DFT results

trigonal Ga5AlN6 (P31m), +2% axial strain along [11-20] at fixed cross-section by HSE06@PBE => calculated band gap 3.1 eV